First-principles data

SF6 adsorbed on hydroxylated hexagonal La2O3(0001), with 10.0 OH per nm² (coverage 0.83 per nm², intact) was studied in r2SCAN+rVV10 (remark: one of several forms of this termination; the surface is metastable, as it has a lower form; at best metastable, as a reacted form is lower in r2SCAN+rVV10), where its shortest bond from adsorbate F to surface La equals 3.15 Å and its largest S-F bond length change upon adsorption equals 0.005 Å.